Relaxed structures from a DFT study of these cases:
- Cu on In's site with added H near the interface of amorphous HfO2 on amorphous In2O3
- Cu on In's site near the interface of amorphous HfO2 on amorphous In2O3

They can include metastable forms and reference structures, such as a clean host or a free molecule. Learned potentials proposed many of the starting structures, and made any amorphous part.

A periodic cell (CuHf40In51O158), relaxed in r2SCAN:
250
Lattice="11 0 0 0 11 0 0 0 26.2338" pbc="T T T"
O 10.912 9.503 0.044
O 9.553 7.145 0.224
Hf 7.73 8.213 0.19
O 5.928 9.498 0.203
Hf 5.595 5.52 0.347
O 0.072 4.597 0.398
In 9.887 0.276 0.596
O 1.105 0.813 0.597
In 1.867 5.746 0.568
O 3.947 6.528 0.618
O 7.78 0.903 0.729
O 2.766 3.701 1.021
O 2.886 9.627 1.19
In 5.782 0.34 1.378
In 0.805 2.94 1.451
O 3.813 1.264 1.606
In 4.487 8.336 1.61
O 6.549 7.258 1.733
O 8.694 9.303 1.689
O 9.936 2.006 1.904
In 10.702 8.298 1.948
In 7.948 2.86 2.055
O 5.621 4.587 2.106
O 1.478 7.2 2.144
In 2.166 0.118 2.495
O 6.135 1.966 2.685
In 4.227 3.046 2.72
O 1.004 4.691 2.955
O 8.288 4.731 2.977
O 5.587 9.972 3.066
O 0.233 10.131 3.091
O 1.386 1.91 3.3
In 7.467 9.007 3.32
In 6.523 5.863 3.504
O 4.285 7.383 3.531
In 10.152 5.278 3.698
In 2.363 6.367 3.831
O 9.99 7.406 3.807
In 10.303 1.398 3.912
O 8.262 1.97 4.134
O 3.523 4.434 4.214
O 2.689 10.447 4.506
In 6.341 0.852 4.594
O 7.141 7.484 4.628
O 4.349 1.902 4.66
In 1.603 3.532 4.695
O 7.903 10.364 4.823
O 10.457 3.359 4.859
In 4.238 8.917 4.991
In 0.811 9.514 5.061
O 6.409 4.822 5.417
O 2.258 7.958 5.382
In 8.283 3.442 5.633
O 1.265 5.512 5.604
O 10.729 0.412 5.673
O 9.181 5.378 5.733
In 8.954 7.416 5.759
In 4.779 3.541 5.889
In 3.211 0.753 6.137
O 5.087 10.583 6.092
O 6.659 2.228 6.315
O 1.872 2.429 6.425
O 10.341 8.84 6.483
In 9.009 10.538 6.564
O 4.669 7.764 6.806
In 10.752 4.756 7.032
In 6.037 6.093 7.13
In 2.597 6.594 7.06
O 4.163 5.045 7.26
O 7.524 7.63 7.346
In 0.341 1.505 7.538
O 9.576 2.942 7.46
O 1.827 10.772 7.538
O 4.215 2.183 7.616
In 5.979 1.108 7.947
O 7.407 10.53 7.856
In 5.859 9.042 8.041
O 10.19 6.474 8.147
O 1.569 4.862 8.162
O 10.103 0.019 8.39
O 7.281 4.911 8.601
In 0.285 9.094 8.584
In 3.058 3.558 8.707
O 1.741 7.586 8.676
O 4.616 10.64 8.938
In 8.42 6.897 9.124
O 1.501 2.114 9.362
In 8.507 3.243 9.393
O 5.879 7.118 9.374
In 2.598 0.236 9.484
O 7.032 1.499 9.725
In 0.641 5.942 9.703
O 9.449 8.764 9.717
O 10.226 4.31 9.877
In 8.579 10.786 9.906
O 6.675 9.425 10.108
O 4.232 4.371 10.216
In 6.103 5.217 10.4
O 1.286 9.895 10.358
O 9.407 1.72 10.821
In 5.46 0.02 10.916
Cu 5.854 8.04 10.961
In 0.239 2.925 11.076
O 3.63 0.943 11.158
O 8.014 6.656 11.192
O 7.506 3.966 11.332
O 1.56 4.671 11.284
O 0.213 7.163 11.318
In 9.42 8.181 11.83
O 5.104 6.658 11.916
In 1.654 8.663 11.946
In 3.465 5.146 12.041
O 8.678 10.161 12.108
In 7.867 2.134 12.3
O 5.451 9.133 12.337
O 6.4 0.74 12.565
O 1.079 1.886 12.744
O 2.478 6.901 12.791
In 3.203 1.982 12.861
O 10.172 4.072 12.908
In 8.334 5.238 12.934
O 4.497 3.549 12.998
In 0.49 5.771 12.997
O 0.048 9.076 13.292
O 3.079 9.385 13.336
O 9.577 6.895 13.519
In 6.978 9.981 13.6
In 10.118 10.863 13.632
Hf 4.323 7.784 13.748
O 9.295 1.712 13.911
O 7.179 3.224 14.039
O 1.611 4.225 14.145
O 4.199 5.769 14.206
O 6.922 5.703 14.389
Hf 0.184 2.836 14.484
O 3.784 1.066 14.61
Hf 5.422 4.197 14.746
O 6.048 8.278 14.736
O 8.771 9.46 14.775
In 2.304 10.565 14.831
O 0.535 0.699 15.084
O 0.667 6.428 15.117
Hf 10.438 8.009 15.23
O 6.962 0.391 15.266
Hf 2.521 5.59 15.504
Hf 8.022 2.297 15.645
O 9.658 3.743 15.616
O 1.138 9.058 15.709
O 3.333 7.475 15.8
O 3.603 3.834 15.898
Hf 6.97 6.971 16.054
O 9.01 6.639 16.184
Hf 4.968 0.751 16.304
O 5.978 2.726 16.28
O 3.777 10.07 16.387
O 0.981 2.671 16.501
O 9.296 0.937 16.584
O 5.701 5.472 16.581
Hf 8.186 10.217 16.658
O 9.896 9.081 17.017
Hf 9.358 4.918 17.246
Hf 2.441 8.679 17.204
O 7.067 8.619 17.257
Hf 0.217 1.013 17.381
O 2.046 5.265 17.43
O 8.078 3.364 17.488
O 6.378 0.122 17.644
Hf 2.651 3.253 17.646
O 3.697 1.366 17.718
Hf 6.283 4.173 17.976
O 1.387 10.46 17.973
O 0.867 7.57 18.103
O 7.629 5.766 18.231
O 4.445 3.678 18.547
O 10.695 4.621 18.673
O 8.551 10.249 18.829
O 1.507 1.813 18.909
O 10.092 1.663 19.009
Hf 10.311 8.724 18.99
O 3.219 9.087 19.124
Hf 6.534 9.776 19.101
Hf 1.331 5.951 19.334
Hf 2.932 0.223 19.354
O 5.881 7.942 19.444
O 2.159 3.993 19.651
O 3.264 6.312 19.713
O 9.087 7.4 19.801
O 4.937 10.747 19.957
Hf 0.245 3.081 20.095
O 6.199 4.569 20.096
Hf 7.194 6.51 20.191
Hf 8.966 0.659 20.403
O 10.586 10.127 20.395
Hf 4.126 3.804 20.521
Hf 4.084 7.809 20.546
O 7.229 1.877 20.584
O 0.523 7.648 20.6
O 3.721 1.815 20.736
O 7.207 10.324 21.027
O 0.316 5.071 21.142
O 2.038 10.837 21.192
O 9.603 2.595 21.302
O 8.496 5.25 21.261
Hf 5.643 0.876 21.525
O 5.528 6.738 21.54
Hf 7.49 3.587 21.792
Hf 9.931 6.667 21.833
Hf 0.924 9.259 21.838
O 1.126 2.614 21.95
O 3.223 4.79 22.023
O 7.869 7.678 21.98
O 5.403 2.948 22.143
O 2.821 8.175 22.077
O 9.267 0.258 22.366
O 10.058 8.649 22.672
O 4.29 0.048 22.75
Hf 2.498 1.172 22.809
Hf 8.064 9.652 22.876
Hf 1.331 4.553 23.003
Hf 10.242 1.897 23.243
O 6.516 4.848 23.202
O 0.683 6.573 23.191
Hf 6.551 6.859 23.376
O 6.808 0.375 23.525
O 8.208 2.816 23.475
O 0.792 0.641 23.631
Hf 4.487 4.45 23.625
O 6.193 8.891 23.61
O 3.04 2.873 23.847
O 9.238 6.366 23.871
O 1.217 9.107 23.886
O 10.756 3.766 23.975
O 4.619 6.48 24.005
Hf 2.688 7.369 24.023
O 2.515 5.296 24.52
Hf 5.064 10.359 24.528
Hf 10.515 7.949 24.698
O 8.618 9.087 24.807
O 3.111 0.448 24.888
O 3.602 8.949 24.919
O 9.419 1.212 25.009
Hf 7.481 1.832 25.092
In 9.443 4.871 25.383
O 5.008 3.935 25.523
O 6.916 6.602 25.453
O 5.515 1.176 25.593
O 1.351 7.448 25.632
Hf 1.881 10.038 25.68
In 3.575 2.259 25.893
O 7.891 3.64 26.185

A periodic cell (CuHf40In51O158), relaxed in r2SCAN:
250
Lattice="11 0 0 0 11 0 0 0 26.2338" pbc="T T T"
O 10.893 9.479 0.043
Hf 7.729 8.15 0.245
O 5.869 9.455 0.248
Hf 5.54 5.486 0.333
O 9.536 7.13 0.257
O 0.056 4.576 0.387
In 9.906 0.261 0.586
O 1.126 0.817 0.562
In 1.812 5.743 0.624
O 3.881 6.481 0.592
O 7.789 0.83 0.726
O 2.771 3.684 1.002
O 2.844 9.649 1.138
In 5.797 0.314 1.401
In 0.818 2.938 1.438
In 4.401 8.303 1.513
O 3.835 1.247 1.597
O 6.5 7.213 1.707
O 9.962 1.993 1.84
O 8.65 9.255 1.761
In 7.984 2.851 2.028
In 10.68 8.332 1.968
O 5.615 4.593 2.094
O 1.47 7.281 2.125
In 2.174 0.148 2.455
O 6.143 2.01 2.619
In 4.215 3.05 2.701
O 1.05 4.788 2.917
O 8.383 4.755 2.867
O 0.199 10.238 3.078
O 5.685 10.096 3.224
O 1.447 1.963 3.278
In 6.658 5.851 3.418
O 4.235 7.504 3.468
In 7.523 9.033 3.475
In 10.194 5.354 3.707
In 10.341 1.366 3.848
In 2.353 6.437 3.816
O 10.032 7.492 3.869
O 8.293 1.945 4.046
O 3.514 4.463 4.191
In 6.385 0.911 4.545
O 2.686 10.552 4.512
O 4.41 1.927 4.644
O 10.46 3.338 4.678
In 1.568 3.609 4.7
O 7.218 7.414 4.662
In 4.219 9.031 4.92
In 0.792 9.596 5.04
O 7.872 10.398 4.997
O 6.482 4.853 5.326
O 2.228 8.044 5.306
In 8.43 3.444 5.565
O 1.252 5.564 5.628
O 10.726 0.514 5.693
O 9.277 5.369 5.693
In 4.829 3.652 5.789
In 9.076 7.42 5.93
In 3.246 0.839 6.154
O 6.788 2.269 6.228
O 5.091 10.606 6.222
O 1.914 2.572 6.471
O 10.371 9.008 6.485
O 4.607 7.867 6.727
In 8.989 10.629 6.683
In 6.099 6.317 6.858
In 2.66 6.693 6.973
O 4.271 5.169 7.186
O 7.421 7.969 7.246
In 10.747 5.002 7.307
O 9.643 3.092 7.447
In 0.369 1.615 7.502
O 4.28 2.313 7.452
O 1.916 10.907 7.612
In 6.065 1.382 7.934
O 9.892 6.767 7.923
In 5.699 9.312 7.978
O 1.683 5.06 8.197
O 7.447 10.783 8.213
O 10.175 0.164 8.39
In 3.024 3.561 8.514
O 7.269 5.252 8.521
O 1.68 7.701 8.495
In 0.338 9.233 8.54
O 4.721 0.003 9.063
In 8.227 7.257 9.103
In 8.637 3.588 9.347
O 1.507 2.19 9.353
O 5.998 7.857 9.457
In 2.626 0.339 9.619
O 6.635 2.487 9.61
O 10.477 4.526 9.729
O 9.54 8.952 9.678
In 1.298 6.118 9.941
In 8.757 10.937 9.976
In 5.99 4.725 10.091
O 4.044 4.225 10.186
O 1.332 9.94 10.417
O 9.337 1.943 10.628
In 5.515 0.838 10.896
In 0.297 2.983 11.01
O 2.975 7.05 11.006
O 6.441 9.891 11.109
O 8.104 7.224 11.153
O 7.696 4.379 11.331
Cu 5.894 8.134 11.261
O 3.54 1.169 11.352
O 0.324 7.113 11.465
O 1.631 4.622 11.591
O 5.646 6.247 11.61
In 9.691 8.338 11.793
In 1.931 8.582 11.876
In 3.675 5.4 12.018
O 9.005 10.351 12.005
O 6.794 1.181 12.414
In 8.229 2.691 12.43
O 0.882 1.648 12.724
In 7.563 6.047 12.744
O 10.167 3.741 12.83
In 2.954 2.299 13.029
In 0.126 5.56 12.951
O 4.466 3.708 13.107
O 5.95 8.432 13.123
In 7.157 10.229 13.202
O 0.241 9.112 13.267
In 10.408 0.012 13.379
O 9.448 6.907 13.493
O 3.203 9.051 13.46
O 9.237 1.625 14.007
O 3.952 6.084 14.142
O 7.152 3.437 14.189
O 1.582 3.952 14.229
O 3.628 1.029 14.559
Hf 0.101 2.681 14.582
O 6.67 5.973 14.596
O 8.79 9.423 14.607
O 0.76 6.449 14.747
Hf 4.538 8.064 14.684
In 2.246 10.419 14.732
Hf 5.387 4.281 14.84
O 6.863 0.353 15.11
O 0.515 0.574 15.13
Hf 10.417 8.045 15.118
Hf 2.411 5.516 15.519
Hf 7.929 2.203 15.624
O 9.658 3.659 15.643
O 6.234 8.443 15.739
O 1.208 8.857 15.681
O 3.575 3.857 15.922
O 3.869 9.755 16.011
Hf 4.901 0.623 16.168
O 5.886 2.599 16.279
O 9.192 6.537 16.272
O 3.357 7.202 16.3
Hf 7.135 6.83 16.466
Hf 8.06 10.065 16.457
O 9.138 0.812 16.573
O 0.877 2.491 16.594
O 5.685 5.351 16.733
O 10.002 9.296 16.861
Hf 9.383 4.745 17.295
Hf 0.1 0.801 17.38
O 1.755 5.084 17.374
Hf 2.27 8.547 17.355
O 8.036 3.229 17.484
O 6.235 10.72 17.454
O 3.641 1.164 17.605
Hf 2.567 3.137 17.65
O 7.78 8.375 17.741
O 1.489 10.418 17.874
Hf 6.242 3.984 18.028
O 0.678 7.504 18.123
O 7.645 5.616 18.26
O 4.397 3.432 18.559
O 10.615 4.471 18.783
Hf 9.927 8.624 18.811
O 8.49 10.371 18.792
O 1.501 1.688 18.939
O 10.084 1.567 19.021
Hf 6.571 9.676 19.108
O 3.18 9.05 19.168
Hf 2.922 0.155 19.369
Hf 1.216 5.844 19.375
O 5.835 7.84 19.371
O 2.131 3.906 19.634
O 3.155 6.279 19.589
O 9.05 7.21 19.894
O 4.964 10.716 19.905
Hf 0.242 2.939 20.128
O 6.122 4.473 20.097
Hf 7.139 6.409 20.237
O 10.504 9.902 20.242
Hf 8.948 0.591 20.41
Hf 4.089 3.659 20.533
Hf 4.034 7.689 20.514
O 7.206 1.789 20.573
O 0.504 7.426 20.651
O 3.667 1.694 20.778
O 7.199 10.223 21.042
O 0.294 4.918 21.186
O 1.937 10.743 21.2
O 9.587 2.484 21.32
O 8.438 5.127 21.28
Hf 5.634 0.761 21.536
O 5.484 6.678 21.532
Hf 0.852 9.101 21.742
Hf 7.453 3.477 21.82
Hf 9.9 6.529 21.846
O 1.102 2.474 21.984
O 3.204 4.713 21.989
O 7.816 7.576 22
O 2.784 8.059 22.047
O 5.378 2.835 22.146
O 9.331 0.116 22.354
O 10.019 8.524 22.648
O 4.267 10.912 22.727
Hf 2.481 1.054 22.826
Hf 8.056 9.553 22.884
Hf 1.319 4.444 23.029
O 6.471 4.772 23.188
O 0.637 6.451 23.23
Hf 10.242 1.785 23.261
Hf 6.524 6.785 23.414
O 6.794 0.298 23.498
O 8.204 2.733 23.481
Hf 4.449 4.387 23.623
O 6.179 8.815 23.636
O 0.817 0.592 23.792
O 3.01 2.804 23.828
O 1.169 9.031 23.829
O 9.189 6.28 23.897
O 10.743 3.657 23.993
O 4.596 6.417 24.015
Hf 2.645 7.301 24.011
O 2.515 5.226 24.501
Hf 5.051 10.288 24.536
Hf 10.484 7.87 24.697
O 8.592 9.01 24.814
O 3.153 0.4 24.872
O 3.556 8.894 24.904
O 9.387 1.102 24.986
Hf 7.464 1.753 25.099
In 9.431 4.772 25.363
O 4.998 3.873 25.513
O 6.896 6.55 25.469
O 5.52 1.108 25.586
O 1.314 7.392 25.616
Hf 1.829 10.036 25.599
In 3.567 2.212 25.889
O 7.893 3.554 26.16

A periodic cell (CuHf40In51O158, charge +3, net moment 1 μB), relaxed in r2SCAN:
250
Lattice="11 0 0 0 11 0 0 0 26.2338" pbc="T T T"
O 10.867 9.48 0.035
Hf 7.699 8.144 0.219
Hf 5.559 5.481 0.323
O 9.506 7.169 0.312
O 5.834 9.483 0.273
O 10.953 4.539 0.454
In 1.818 5.609 0.514
In 9.779 0.203 0.611
O 1.071 0.785 0.561
O 3.859 6.435 0.577
O 7.719 0.874 0.723
O 2.696 3.637 0.989
O 2.704 9.563 1.21
In 0.743 2.801 1.266
In 5.753 0.345 1.402
In 4.362 8.293 1.401
O 3.793 1.242 1.6
O 6.47 7.218 1.669
O 8.625 9.371 1.694
O 9.892 1.952 1.866
In 10.636 8.38 1.918
In 7.936 2.885 2.026
O 5.579 4.605 2.103
O 1.453 7.216 2.102
In 2.135 0.162 2.471
O 6.124 2.021 2.645
In 4.204 3.052 2.696
O 1.077 5.075 2.864
O 8.26 4.757 2.981
O 0.203 10.217 3.077
O 1.385 2.046 3.217
O 5.628 10.186 3.269
In 6.51 5.93 3.446
O 4.256 7.541 3.407
In 7.468 9.166 3.375
In 10.125 5.402 3.58
O 10.005 7.518 3.762
In 10.313 1.464 3.886
In 2.459 6.482 3.863
O 8.277 2.034 4.107
O 3.524 4.498 4.17
O 7.147 7.557 4.546
O 2.682 10.595 4.509
In 6.374 0.969 4.579
In 1.597 3.658 4.626
O 4.388 1.983 4.659
O 10.48 3.499 4.652
In 4.245 9.084 4.867
In 0.787 9.619 5.041
O 7.874 10.427 4.992
O 2.244 8.091 5.307
O 6.434 4.97 5.407
In 8.312 3.596 5.53
O 1.329 5.611 5.58
O 10.714 0.517 5.676
O 9.235 5.518 5.652
In 8.942 7.548 5.698
In 4.818 3.682 5.833
In 3.228 0.88 6.141
O 5.108 10.668 6.24
O 6.736 2.347 6.271
O 1.879 2.596 6.4
O 10.35 8.934 6.478
O 4.616 7.885 6.639
In 8.986 10.604 6.686
In 10.779 5.008 6.987
In 2.659 6.742 7.019
In 6.027 6.314 7.11
O 4.195 5.172 7.235
O 7.524 7.909 7.231
O 9.662 3.165 7.398
In 0.36 1.652 7.478
O 4.232 2.301 7.498
O 1.918 10.912 7.594
In 6.036 1.351 7.946
In 5.699 9.318 7.89
O 1.563 5.036 8.137
O 10.197 0.157 8.343
O 10.065 6.512 8.28
O 7.453 10.741 8.259
In 2.959 3.61 8.509
In 0.41 9.283 8.518
O 7.28 5.178 8.588
O 1.721 7.709 8.585
In 8.256 7.207 9.104
O 4.765 10.941 9.13
O 5.887 7.669 9.165
O 1.473 2.196 9.323
In 8.71 3.566 9.325
In 2.643 0.388 9.588
O 6.644 2.385 9.647
In 0.696 6.088 9.694
O 9.6 8.907 9.66
O 10.417 4.441 10.044
In 8.872 10.94 9.974
In 6.005 4.436 10.123
O 4.018 4.158 10.163
O 1.329 10.01 10.394
O 9.404 1.886 10.616
In 5.426 0.815 10.97
Cu 5.436 7.694 10.998
In 0.368 2.909 11.086
O 3.537 7.31 11.153
O 7.85 7.446 11.157
O 3.483 1.252 11.336
O 7.789 4.262 11.299
O 0.509 7.158 11.438
O 5.298 9.558 11.476
O 1.641 4.693 11.552
O 5.687 5.926 11.621
In 9.728 8.274 11.766
In 2.039 8.625 11.752
In 3.623 5.333 11.948
O 8.989 10.25 11.993
O 6.958 0.923 12.218
In 8.289 2.58 12.421
In 7.646 5.935 12.615
O 0.902 1.576 12.75
O 5.702 9.037 12.787
O 10.203 3.681 12.897
In 0.192 5.516 12.931
In 2.95 2.286 13.107
O 4.473 3.663 13.071
O 9.484 6.819 13.346
O 0.214 9.046 13.264
In 10.476 10.958 13.348
In 7.327 10.233 13.412
O 3.074 9.126 13.462
O 9.257 1.518 14.017
O 7.114 3.177 14.127
O 3.875 6.097 14.077
O 1.611 3.883 14.203
O 6.773 5.74 14.454
O 3.692 1.001 14.579
Hf 0.083 2.652 14.607
Hf 4.294 8.063 14.678
O 8.841 9.378 14.689
Hf 5.433 4.178 14.779
O 0.75 6.384 14.771
In 2.235 10.471 14.79
Hf 10.453 8.001 15.14
O 6.178 8.255 15.136
O 6.928 0.32 15.181
O 0.513 0.573 15.171
Hf 2.43 5.447 15.502
Hf 7.96 2.171 15.674
O 9.625 3.614 15.659
O 1.195 8.877 15.72
O 3.594 3.807 15.9
O 3.852 9.728 16.084
Hf 4.93 0.635 16.224
O 9.139 6.497 16.173
O 5.901 2.583 16.287
Hf 7.094 6.82 16.257
O 3.335 7.176 16.289
O 9.214 0.806 16.643
O 0.899 2.525 16.603
O 5.69 5.348 16.623
Hf 8.152 10.066 16.565
O 9.927 9.036 16.962
Hf 9.348 4.769 17.293
Hf 0.144 0.86 17.441
O 1.82 5.066 17.387
Hf 2.321 8.569 17.375
O 8.024 3.237 17.513
O 7.294 8.425 17.476
O 6.305 10.861 17.514
O 3.601 1.127 17.609
Hf 2.593 3.128 17.662
Hf 6.235 4.027 17.997
O 1.371 10.347 18.005
O 0.792 7.451 18.115
O 7.618 5.662 18.205
O 4.416 3.421 18.558
O 10.62 4.49 18.758
O 8.548 10.203 18.821
O 10.069 1.572 19.05
O 1.499 1.691 18.957
Hf 10.202 8.632 18.976
Hf 6.554 9.677 19.101
O 3.211 9.043 19.19
Hf 2.924 0.153 19.417
Hf 1.262 5.818 19.352
O 5.828 7.874 19.486
O 2.139 3.893 19.646
O 3.197 6.242 19.633
O 9.027 7.3 19.823
O 4.963 10.745 19.906
Hf 0.223 2.958 20.135
O 6.144 4.491 20.071
Hf 7.147 6.423 20.199
Hf 8.944 0.567 20.431
O 10.551 10.004 20.387
Hf 4.104 3.692 20.529
O 7.219 1.799 20.598
O 0.465 7.525 20.591
Hf 4.038 7.673 20.565
O 3.668 1.716 20.791
O 7.198 10.242 21.041
O 0.295 4.956 21.167
O 1.984 10.734 21.238
O 9.586 2.493 21.342
O 8.455 5.16 21.262
Hf 5.635 0.788 21.527
O 5.482 6.616 21.548
Hf 7.477 3.499 21.816
Hf 9.897 6.566 21.843
Hf 0.88 9.129 21.825
O 1.097 2.491 21.987
O 3.2 4.716 22.006
O 7.824 7.584 21.997
O 5.389 2.871 22.135
O 2.78 8.062 22.094
O 9.279 0.15 22.395
O 10.018 8.541 22.68
O 4.271 10.941 22.742
Hf 2.487 1.079 22.826
Hf 8.039 9.563 22.89
Hf 1.319 4.462 23.004
O 6.494 4.771 23.221
O 0.657 6.482 23.187
Hf 10.242 1.787 23.274
Hf 6.504 6.79 23.386
O 6.788 0.312 23.525
O 8.226 2.786 23.509
Hf 4.468 4.384 23.614
O 6.159 8.822 23.639
O 0.811 0.564 23.766
O 3.031 2.805 23.83
O 9.223 6.275 23.91
O 1.169 9.012 23.894
O 10.779 3.653 24.018
O 4.579 6.412 24.021
Hf 2.639 7.294 24.052
O 2.484 5.213 24.526
Hf 5.034 10.303 24.532
Hf 10.465 7.86 24.717
O 8.576 9.017 24.82
O 3.131 0.398 24.89
O 9.38 1.143 25.026
O 3.542 8.887 24.981
Hf 7.439 1.766 25.082
In 9.392 4.708 25.31
O 6.893 6.558 25.442
O 4.98 3.876 25.521
O 5.489 1.123 25.581
O 1.264 7.32 25.647
Hf 1.799 10.058 25.606
In 3.582 2.22 25.871
O 7.828 3.592 26.181

A periodic cell (CuHf40In51O158, charge +3, net moment 1 μB), relaxed in r2SCAN:
250
Lattice="11 0 0 0 11 0 0 0 26.2338" pbc="T T T"
O 10.873 9.478 0.033
Hf 7.707 8.153 0.209
Hf 5.534 5.495 0.3
O 9.511 7.168 0.299
O 5.839 9.487 0.263
O 10.965 4.539 0.461
In 1.819 5.618 0.528
In 9.786 0.204 0.598
O 1.081 0.78 0.561
O 3.851 6.458 0.599
O 7.725 0.87 0.715
O 2.704 3.642 0.989
O 2.715 9.564 1.212
In 0.753 2.796 1.27
In 5.756 0.356 1.392
In 4.382 8.311 1.439
O 3.794 1.243 1.595
O 6.474 7.245 1.672
O 8.63 9.367 1.689
O 9.902 1.943 1.859
In 10.64 8.387 1.917
In 7.953 2.885 2.032
O 5.585 4.61 2.074
O 1.458 7.229 2.115
In 2.144 0.157 2.483
O 6.131 2.029 2.638
In 4.208 3.057 2.689
O 1.098 5.088 2.876
O 8.286 4.758 3.001
O 0.214 10.205 3.097
O 1.391 2.045 3.219
O 5.611 10.183 3.241
In 6.529 5.927 3.41
O 4.278 7.548 3.44
In 7.443 9.163 3.352
In 10.154 5.4 3.614
O 9.983 7.504 3.736
In 10.32 1.441 3.88
In 2.477 6.482 3.87
O 8.29 2.025 4.1
O 3.528 4.509 4.167
O 7.114 7.558 4.548
O 2.677 10.599 4.527
In 6.372 0.975 4.572
O 4.379 1.996 4.646
O 10.478 3.492 4.623
In 1.599 3.655 4.64
In 4.262 9.098 4.904
O 7.874 10.42 4.961
In 0.802 9.617 5.078
O 2.279 8.085 5.307
O 6.472 4.968 5.354
In 8.364 3.605 5.522
O 1.337 5.594 5.617
In 8.933 7.566 5.639
O 10.71 0.507 5.683
O 9.31 5.543 5.747
In 4.831 3.706 5.81
In 3.221 0.896 6.153
O 6.738 2.389 6.231
O 5.1 10.689 6.22
O 1.849 2.593 6.41
O 10.327 8.918 6.481
O 4.659 7.932 6.728
In 8.976 10.606 6.672
In 6.097 6.342 6.981
In 2.701 6.743 7.014
In 10.848 4.991 7.105
O 4.268 5.218 7.218
O 7.571 7.88 7.238
O 9.658 3.175 7.389
In 0.343 1.647 7.501
O 4.231 2.357 7.457
O 1.888 10.939 7.616
In 6.036 1.417 7.907
In 5.687 9.377 7.991
O 1.66 5.053 8.196
O 7.421 10.794 8.171
O 10.135 0.19 8.371
O 1.571 7.724 8.409
In 3.005 3.59 8.57
O 7.277 5.259 8.559
O 10.143 6.333 8.595
In 0.382 9.359 8.561
O 4.711 0.045 9.057
In 8.257 7.242 9.14
In 8.621 3.562 9.308
O 1.469 2.205 9.351
O 6.025 7.876 9.397
In 2.633 0.385 9.632
O 6.648 2.494 9.586
O 9.562 8.935 9.644
O 10.384 4.502 9.887
In 1.1 6.14 9.876
In 8.718 10.912 9.976
In 5.996 4.709 10.131
O 4.069 4.167 10.221
O 1.352 9.97 10.414
O 9.33 1.939 10.614
In 5.52 0.886 10.889
O 2.895 7.032 10.851
O 6.482 9.933 11.05
In 0.302 2.908 11.075
O 8.056 7.292 11.18
Cu 5.921 8.167 11.212
O 3.548 1.214 11.345
O 7.668 4.386 11.379
O 0.299 7.099 11.515
O 1.581 4.605 11.551
O 5.604 6.302 11.565
In 9.688 8.34 11.819
In 1.922 8.548 11.827
In 3.604 5.425 11.941
O 9.016 10.352 11.998
O 6.785 1.217 12.419
In 8.252 2.697 12.449
In 7.518 6.061 12.735
O 0.9 1.604 12.761
O 10.17 3.702 12.863
In 2.962 2.317 13.04
In 0.109 5.532 12.958
O 4.46 3.752 13.098
O 5.941 8.495 13.096
In 7.167 10.268 13.181
O 0.275 9.085 13.271
O 3.194 9.053 13.4
O 9.4 6.884 13.503
In 10.364 10.938 13.481
O 9.242 1.598 14.028
O 3.709 6.195 13.987
O 7.21 3.438 14.25
O 1.588 3.934 14.209
O 3.647 1.004 14.535
O 6.432 6 14.502
Hf 0.12 2.647 14.59
Hf 4.477 8.027 14.573
O 8.892 9.477 14.594
In 2.24 10.411 14.681
Hf 5.396 4.165 14.838
O 0.696 6.384 14.806
O 6.904 0.31 15.095
Hf 10.411 7.99 15.132
O 0.536 0.561 15.176
Hf 2.401 5.492 15.49
O 6.379 8.445 15.531
Hf 7.958 2.141 15.651
O 9.671 3.573 15.692
O 1.188 8.88 15.708
O 3.579 3.833 15.897
O 3.891 9.697 15.97
Hf 4.905 0.603 16.16
O 9.089 6.393 16.197
O 5.887 2.532 16.264
O 3.422 7.162 16.274
Hf 7.109 6.697 16.368
Hf 8.078 10.019 16.454
O 9.191 0.726 16.609
O 0.922 2.508 16.593
O 5.709 5.235 16.704
O 9.826 8.921 16.931
Hf 9.367 4.685 17.315
Hf 2.363 8.556 17.31
Hf 0.143 0.842 17.411
O 1.819 5.065 17.389
O 8.039 3.158 17.526
O 7.249 8.376 17.517
O 6.284 10.812 17.456
O 3.578 1.079 17.564
Hf 2.594 3.125 17.645
O 1.32 10.309 18.015
Hf 6.261 3.922 18.062
O 0.829 7.455 18.1
O 7.624 5.598 18.249
O 4.424 3.335 18.572
O 10.643 4.469 18.776
O 8.523 10.169 18.799
O 1.504 1.681 18.945
O 10.071 1.561 19.025
Hf 10.222 8.625 18.954
O 3.247 9.046 19.141
Hf 6.527 9.717 19.112
Hf 1.278 5.818 19.341
Hf 2.914 0.148 19.396
O 5.846 7.9 19.516
O 2.148 3.886 19.638
O 3.213 6.232 19.637
O 9.027 7.302 19.796
O 4.96 10.789 19.896
Hf 0.234 2.941 20.13
O 6.124 4.48 20.098
Hf 7.145 6.424 20.222
Hf 8.948 0.552 20.408
O 10.533 9.998 20.381
Hf 4.088 3.675 20.533
O 7.212 1.804 20.571
O 0.465 7.524 20.579
Hf 4.037 7.679 20.557
O 3.644 1.71 20.817
O 7.187 10.253 21.042
O 0.306 4.953 21.169
O 1.981 10.719 21.221
O 9.587 2.481 21.323
O 8.461 5.153 21.254
Hf 5.635 0.796 21.543
O 5.472 6.625 21.559
Hf 7.479 3.491 21.809
Hf 9.906 6.558 21.837
Hf 0.875 9.128 21.822
O 1.097 2.488 21.987
O 3.201 4.714 22.01
O 7.827 7.575 21.989
O 5.39 2.856 22.147
O 2.777 8.056 22.086
O 9.272 0.149 22.38
O 10.017 8.536 22.673
O 4.27 10.92 22.734
Hf 2.49 1.07 22.816
Hf 8.041 9.563 22.882
Hf 1.319 4.456 23.006
O 6.495 4.769 23.209
O 0.655 6.48 23.188
Hf 10.241 1.781 23.262
Hf 6.511 6.785 23.392
O 6.785 0.309 23.517
O 8.226 2.775 23.497
Hf 4.469 4.376 23.612
O 6.167 8.816 23.639
O 0.808 0.553 23.744
O 3.028 2.799 23.828
O 9.221 6.272 23.902
O 1.171 9.007 23.89
O 10.776 3.647 24.016
O 4.592 6.4 24.052
Hf 2.642 7.29 24.051
O 2.485 5.212 24.526
Hf 5.037 10.297 24.531
Hf 10.469 7.858 24.71
O 8.585 9.022 24.811
O 3.131 0.393 24.883
O 9.38 1.132 25.011
O 3.545 8.884 24.971
Hf 7.443 1.768 25.081
In 9.404 4.715 25.317
O 6.902 6.555 25.447
O 4.981 3.873 25.518
O 5.49 1.125 25.572
O 1.27 7.321 25.645
Hf 1.808 10.048 25.609
In 3.578 2.215 25.868
O 7.852 3.58 26.18
